Calculated properties

crystal & system & theory & remark & result \\
\hline
a-Al2O3 slab with 7.2 surface OH per nm² & diethylzinc adsorbed on a full inhibitor layer of (dimethylamino)trimethylsilane (bound by SiMe3(NMe2) + H* → SiC3H9* + C2H7N; 2.7 per nm²), less one molecule per cell,, 1.11 nm² cell, gas at 10 Pa & transition-state theory on rev-vdW-DF2//r2SCAN+rVV10 & not checked against measurements; one patch of a glass that a learned potential made; the slab has a lower form; with estimated vibrations & log10 of the equilibrium fractional coverage of the molecular (non-dissociated) precursor state at 250 °C, ignoring its reactions -5.1 \\
pristine Ru(0001) & TiI4 adsorbed on a full inhibitor layer of aniline (bound by aniline → C6H6N* + ½ H2; 1.9 per nm²), 1.57 nm² cell, gas at 10 Pa & transition-state theory on r2SCAN+rVV10 & not checked against measurements; with estimated vibrations & log10 of the equilibrium fractional coverage of the molecular (non-dissociated) precursor state at 400 °C, ignoring its reactions 0.0 \\
Cl-terminated Si(100)-(2×1), one Cl per surface dimer atom & bis(ethylbenzene)molybdenum adsorbed, 1.18 nm² cell, gas at 10 Pa & transition-state theory on r2SCAN+rVV10 & not checked against measurements; a structure isn't fully relaxed; an electron probably moves on adsorption & log10 of the equilibrium fractional coverage of the molecular (non-dissociated) precursor state at 250 °C, ignoring its reactions -4.3 \\
TiN (100), bare & bis(ethylcyclopentadienyl)ruthenium adsorbed on a full inhibitor layer of 1,3-diisopropylimidazol-2-ylidene (bound by IiPr → C9H15N2* + ½ H2; 1.7 per nm²), 1.78 nm² cell, gas at 10 Pa & transition-state theory on optB88-vdW//r2SCAN+rVV10 & not checked against measurements; with estimated vibrations & log10 of the equilibrium fractional coverage of the molecular (non-dissociated) precursor state at 250 °C, ignoring its reactions -4.0 \\
pristine W(110) & tetrakis(dimethylamido)molybdenum adsorbed on a full inhibitor layer of butanethiol (bound by BuSH → C4H9S* + ½ H2; 6.1 per nm²), less one molecule per cell,, 1.48 nm² cell, gas at 10 Pa & transition-state theory on optB88-vdW//r2SCAN+rVV10 & not checked against measurements; the reference layer relaxed to a lower form; with estimated vibrations & log10 of the equilibrium fractional coverage of the molecular (non-dissociated) precursor state at 250 °C, ignoring its reactions -8.0 \\
bare cubic TaN(100), distorted & MoCl5 adsorbed, 1.54 nm² cell, gas at 10 Pa & transition-state theory on optB88-vdW//r2SCAN+rVV10 & not checked against measurements; a structure isn't fully relaxed; includes a rearrangement of the surface; its electronic state is in doubt; the ideal slab's distortion is peculiar to this cell & log10 of the equilibrium fractional coverage of the molecular (non-dissociated) precursor state at 250 °C, ignoring its reactions 0.0 \\
β-Si3N4(0001) terminated with 6.0 Cl/nm² and 6.0 NH/nm² & tetrakis(ethylmethylamido)hafnium adsorbed, 1.50 nm² cell, gas at 10 Pa & transition-state theory on optB88-vdW//r2SCAN+rVV10 & not checked against measurements & log10 of the equilibrium fractional coverage of the molecular (non-dissociated) precursor state at 250 °C, ignoring its reactions -7.0 \\
amorphous WO3 with 4.1 OH/nm² (model of the native oxide on W) & bis(ethylcyclopentadienyl)ruthenium adsorbed on a full inhibitor layer of 3-hexyne (bound by hexyne + H* → C6H11*; 2.7 per nm²), less one molecule per cell,, 1.46 nm² cell, gas at 10 Pa & transition-state theory on rev-vdW-DF2//r2SCAN+rVV10 & not checked against measurements; one patch of a glass that a learned potential made; with estimated vibrations & log10 of the equilibrium fractional coverage of the molecular (non-dissociated) precursor state at 250 °C, ignoring its reactions -7.0 \\
pristine Cu(111) & bis(cyclopentadienyl)dimethylhafnium adsorbed on a full inhibitor layer of acetylacetone (enol) (bound by Hacac → C5H7O2* + ½ H2; 2.7 per nm²), 1.48 nm² cell, gas at 10 Pa & transition-state theory on r2SCAN+rVV10 & not checked against measurements; with estimated vibrations & log10 of the equilibrium fractional coverage of the molecular (non-dissociated) precursor state at 250 °C, ignoring its reactions -8.6 \\
hydroxylated monoclinic HfO2(-111), with 2.3 terminal OH and 2.3 bridging OH per nm² & HfCl4 adsorbed on a full inhibitor layer of aniline (bound by aniline + OH* → C6H6N* + H2O; 4.6 per nm²), 1.31 nm² cell, gas at 10 Pa & transition-state theory on rev-vdW-DF2//r2SCAN+rVV10 & not checked against measurements; with estimated vibrations & log10 of the equilibrium fractional coverage of the molecular (non-dissociated) precursor state at 250 °C, ignoring its reactions -10.6 \\
pristine Mo(110) & Mo(CO)6 adsorbed on a full inhibitor layer of hexanethiol (bound by HexSH → C6H13S* + ½ H2; 5.9 per nm²), 1.54 nm² cell, gas at 10 Pa & transition-state theory on r2SCAN+rVV10 & not checked against measurements; with estimated vibrations & log10 of the equilibrium fractional coverage of the molecular (non-dissociated) precursor state at 250 °C, ignoring its reactions -9.7 \\
NH2-terminated α-cristobalite SiO2(101) (4.9 NH2/nm²) & bis(cyclopentadienyl)ruthenium adsorbed, 1.63 nm² cell, gas at 10 Pa & transition-state theory on rev-vdW-DF2//r2SCAN+rVV10 & not checked against measurements; the slab has a lower form; the surface is metastable, as it has a lower form & log10 of the equilibrium fractional coverage of the molecular (non-dissociated) precursor state at 250 °C, ignoring its reactions -6.8 \\